Simulation summary

Compound & Case & Functional & Remark & TS energy shift, covered minus clean surface, gas-referenced [eV] \\
\hline
reaction chd* → cyclo[CH2CHCHCHCHCH]* + H* on Rh(111) precovered with 1.9 (Cp) per nm² & 1.57 nm² cell, chd: 1,3-cyclohexadiene & RPBE//rev-vdW-DF2 & the clean surface's cell may differ in width; the clean surface's value is doubtful & 0.71 \\
reaction SiCl$_4$* → SiCl$_3$* + Cl* on Co/Si-terminated CoSi(100) precovered with 1.9 (Cp) per nm² & supercell area of 1.56 nm² & RPBE//rev-vdW-DF2 & DFT didn't follow the whole path; the clean surface's cell may differ in width & -0.07 \\
reaction MoH2Cp2* → MoH2(cyclo[CCHCHCHCH])(Cp)* + H* on Si-terminated tetragonal MoSi2(112) precovered with 6.1 Cl per nm² & supercell area of 1.65 nm² & r²SCAN+rVV10//rev-vdW-DF2 & the same calculation in rev-vdW-DF2 missed its lab check on clean surfaces' barriers; the surface itself rearranges; the layer rearranges into a higher form than its reference, and a lower one may exist; the search may have missed a lower arrangement of the layer; may include a further rebuilding of the surface; it binds differently on the clean surface & 1.04 \\
reaction (CH$_3$)$_3$CNH$_2$* → CH$_3$C(CH$_2$)(CH$_3$)NH$_2$* + H* on Ru(0001) precovered with 1.3 DMPD per nm² & 1.59 nm² cell, dmpd: 2,4-dimethylpentadienyl & r²SCAN+rVV10//rev-vdW-DF2 & the same calculation in rev-vdW-DF2 missed its lab check on clean surfaces' barriers; the clean surface's cell may differ in width & 0.32 \\
the reaction Ti(N(CH3)2)3(Cp)* → Ti(CH3NCH2)(N(CH3)2)2(Cp)* + H* on Si-terminated C54-TiSi2(111) precovered with 3.3 N(CH3)2 per nm² & 1.82 nm² cell & r²SCAN+rVV10//rev-vdW-DF2 & the same calculation in rev-vdW-DF2 missed its lab check on clean surfaces' barriers; the surface itself rearranges; it binds differently on the clean surface & 1.05 \\
reaction MoCp2Cl2* → Mo(cyclo[CCHCHCHCH])CpCl2* + H* on Mo(110) precovered with 6.8 Cl per nm² & supercell area of 1.75 nm² & r²SCAN+rVV10//rev-vdW-DF2 & the same calculation in rev-vdW-DF2 missed its lab check on clean surfaces' barriers; it binds differently on the clean surface & 1.90 \\
the reaction SiI* + H* → HI* + Si* on Si-terminated TaSi2(10-12) precovered with 7.9 Si per nm² & 1.53 nm² cell & r²SCAN+rVV10//rev-vdW-DF2 & the same calculation in rev-vdW-DF2 missed its lab check on clean surfaces' barriers; the clean surface's value is doubtful & -0.13 \\
reaction Ir(EtCp)(cod)* → Ir(cod)* + (EtCp)* on Ir(111) precovered with 5.6 CO per nm² & 1.61 nm² cell, cod: 1,5-cyclooctadiene & rev-vdW-DF2 & this method missed its lab check on clean surfaces' barriers; the barrier may be too high, as the path starts above the reactants' lowest state; DFT didn't follow the whole path; the clean surface's value is doubtful & 0.24 \\
bond cleavage in AlH(CH$_3$)$_2$* yielding AlH(CH$_3$)* and CH$_3$* on the Al-terminated θ-CuAl$_2$(001) facet with a pre-existing Cl adlayer of 9.6 atoms per nm² & supercell area of 1.46 nm² & rev-vdW-DF2 & this method missed its lab check on clean surfaces' barriers; the layer has a lower arrangement that the search missed; the barrier may be too high, as the path starts above the reactants' lowest state; the surface itself rearranges; the layer rearranges into a higher form than its reference, and a lower one may exist; may include a further rebuilding of the surface; it binds differently on the clean surface & 1.16 \\
reaction Ni(PF$_3$)$_4$* → Ni(PF$_3$)$_3$* + PF$_3$* on Ni/Si-terminated NiSi(111) precovered with 1.9 PF$_3$ per nm² & supercell area of 1.54 nm² & rev-vdW-DF2 & this method missed its lab check on clean surfaces' barriers; the clean surface was searched harder than the layer & -0.02 \\
Al(CH$_3$)$_2$Cl* → Al(CH$_3$)$_2$* + Cl* step on Al/Ni-terminated NiAl(110) carrying 1.2 preadsorbed N,N'-diisopropylacetamidinate (iPr-amd) ligands per nm² & 1.64 nm² cell, iPr-amd: N,N'-diisopropylacetamidinate & rev-vdW-DF2 & this method missed its lab check on clean surfaces' barriers; the clean surface's cell may differ in width & 0.42 \\
reaction Ni(CH2CHCH2)(Cp)* → Ni(cyclo[CCHCHCHCH])(CH2CHCH2)* + H* on Ni-terminated δ-Ni2Si(100) (axes b < a < c) precovered with 3.8 Cl per nm² & supercell area of 1.05 nm² & RPBE//rev-vdW-DF2 & the layer rearranges into a higher form than its reference, and a lower one may exist; it binds differently on the clean surface & 1.41 \\